Calculated properties

orthorhombic Cu₂Se₃Si (space group No. 44), neutral Ar interstitial defect, 30 atoms per supercell; PBEsol; N(E) within ~0.4 eV of E_F 0.138 states/eV per atom